DFT results

monoclinic Ta₂Nb₄AsP₅ (Cm) was studied in PBE, where its unit-cell parameter a equals 11.95 angstrom, its unit cell dimension b equals 3.353 angstrom and its c lattice constant equals 10.13 angstrom.

tetragonal Li₂ZrSiO₅ (P4/nmm) was studied in revTPSS (remark: doubtful: it includes the strain energy of another functional's geometry), where its enthalpy of formation equals -2.82 eV atom⁻¹.

The (112̄0) face of trigonal MgZnO₂ (P3m1) (6.6 Å film) was studied in PBE, where its CBM depth below vacuum equals 3.62 eV.

Hf substituting for vanadium in calcite-type VBO₃ (R3̄c) (1 in 8) was studied in PBEsol, where its unit-cell parameter a equals 4.639 angstrom, its c lattice constant equals 14.55 angstrom, its ⟨d⟩ from the doped site to its 6 NNs equals 2.067 angstrom and its atomic volume change ΔΩ/Ω0 equals 2.846 %.

The (112̄0) face of rhombohedral CdZnSe₂ (R3m) (6.2 Å film) was studied in PET-OMat-S (machine-learned potential), where its surface energy per unit area equals 0.28 J/m2.

monoclinic PtNiSi₂ (Pm) was studied in RPBE, where its V/N equals 14.1 A^3/atom.

InGa3AlP5 (R3m) was studied in r2SCAN, where its unit-cell parameter a equals 3.919 angstrom, its c lattice constant equals 48.15 angstrom, its crystallographic density Dx equals 3.935 g cm⁻³, its average nearest-neighbor distance equals 2.375 angstrom and its shortest interatomic distance equals 2.346 angstrom.

tetragonal Mo₂CuAl₅ (P4/mmm) was studied in LDA (VWN), where its DOS within ~0.4 eV of EF equals 0.203 states/eV per atom.

Within PET-OMat-S+D3(BJ) (machine-learned potential), the (1 0 0) face of orthorhombic Zn₂SeS (Pmn2₁) (5.8 Å film) is found to have a surface energy per unit area of 0.57 J/m2.

Within LDA, the neutral Ta vacancy in tetragonal ScSi₂TaO₈ (I4̄m2) (48-atom cell) (remark: doubtful) is found to have a total magnetization of the cell of 4.996 μ_B.

Within AM05, Pb substituting for Sc (site 1 of 2) in rhombohedral GaSc₃O₆ (R3̄) (1 in 12) (remark: doubtful: it includes the strain energy of another functional's geometry) is found to have an energy of substitution of 7.50 eV.

The neutral Hf vacancy in trigonal HfZrTiN₃ (P3m1) (24-atom cell) was studied in PBE, where its average outward relaxation of the first-neighbor shell around the defect equals 0.096 angstrom and its maximum host-atom displacement equals 0.125 angstrom.

The (101̄0) face of rhombohedral PdNi (R3̄m) (6.1 Å film) was studied in MEAM (force field), where its surface energy per unit area equals 1.53 J/m2.

Within r2SCAN, the neutral In vacancy (next to 1 As and 3 Sb) in trigonal In₃NAsSb (P3m1) (24-atom cell, from the pure elements) (remark: doubtful: it includes the strain energy of another functional's geometry) is found to have a defect formation energy of 1.60 eV.

The (112̄0) face of hexagonal SnGe (P6₃mc) (4.3 Å film, hydrogen-capped) was studied in PBEsol, where its surface energy referenced to the bulk and molecular H₂ equals 0.392 J/m2.

Hf8Zr4AlGa3 (Fmm2) was studied in r2SCAN (remark: doubtful: the cell and its end members may not have kept one structure), where its excess enthalpy over a mechanical mixture of Pmm2 Hf₂ZrAl and Pmm2 Hf₂ZrGa equals 0.451 meV atom⁻¹.

A (101̄0)-oriented film of GeTe (about 7 Å thick) was studied in PBEsol, where its CBM depth below vacuum equals 4.17 eV.

The (1 0 0) face of clinocervantite (SbO₂) (8.7 Å film) was studied in r2SCAN, where its average nearest-neighbor distance equals 1.989 angstrom, its vertical distance between the film's topmost and bottommost nuclei equals 7.399 angstrom and its shortest interatomic distance equals 1.966 angstrom.

Within AM05, the (010) surface of C54 TiSi2 (Fddd) (4.1 Å film) (remark: doubtful: it includes the strain energy of another functional's geometry) is found to have a surface energy per unit area of 2.27 J/m2.

Within WC, the (1 0 0) face of orthorhombic GeHfO₄ (Cmmm) (6.6 Å film) (remark: doubtful: it includes the strain energy of another functional's geometry) is found to have a surface energy per unit area of 0.83 J/m2.

Within r2SCAN, Ge substituting for Sb (site 1 of 2) in hexagonal Y₄Sb₂S₃ (P6̄m2) (16.7% Ge) is found to have a unit-cell parameter a of 8.466 angstrom, a c lattice constant of 3.978 angstrom, a ⟨d⟩ from the doped site to its 6 NNs of 2.988 angstrom and an atomic volume change ΔΩ/Ω0 of -0.700 %.

hexagonal Ga₂AuBi₃ (P6/mmm) was studied in PBEsol, where its DOS within ~0.2 eV of EF equals 0.483 states/eV per atom.

Within PBEsol, cubic Li₂TaNbO₆ (Fm3̄m) is found to have a mean clamped-ion dielectric constant of 5.726, a mean long-wavelength refractive index of 2.393 and an optical birefringence (extraordinary minus ordinary) of 0.000.

Within PBE+D3(BJ), the neutral S vacancy (site 3 of 3) in trigonal NbWS₃Te (P3m1) (24-atom cell, from the pure elements) is found to have a defect formation energy of 3.80 eV.

Within PBE, monoclinic Pb₃Se₂Te (P2₁/m) (remark: doubtful: it includes the strain energy of another functional's geometry) is found to have an enthalpy of formation of -0.49 eV atom⁻¹.

tetragonal HfNi₄As₂ (P4₂/mnm) was studied in PBEsol (remark: doubtful: it includes the strain energy of another functional's geometry), where its enthalpy of formation equals -0.55 eV atom⁻¹.

trigonal Ge₅Si (P3m1) was studied in HSE06@PBE, where its calculated largest gap near EF equals 0.971 eV and its calculated ε(lowest unoccupied) − ε(highest occupied) equals 0.971 eV.

The (101̄0) face of hexagonal MgIn₅ (P6̄2m) (5.0 Å film) was studied in AM05 (remark: doubtful: it includes the strain energy of another functional's geometry), where its surface energy per unit area equals 0.54 J/m2.

The (11-20) surface of WC-type NbN (P-6m2) (7.3 Å film) was studied in PBE, where its DOS within ~0.2 eV of EF equals 0.540 states/eV per atom.

Within SCAN, the (0 1 0) face of monoclinic In₂Ga₂AlAs₅ (Cm) (6.1 Å film) is found to have a CBM depth below vacuum of 4.79 eV.

hexagonal Ti₂OS₂ (P6̄m2) was studied in SevenNet-l3i5 (machine-learned potential), where its enthalpy of formation equals -1.86 eV atom⁻¹.

A (001) film of MgO (about 10 Å thick) was studied in optB86b-vdW, where its CBM depth below vacuum equals 1.95 eV.